Within r2SCAN, TaBeB (P-6m2) is found to have a formation energy of -0.7 eV/atom.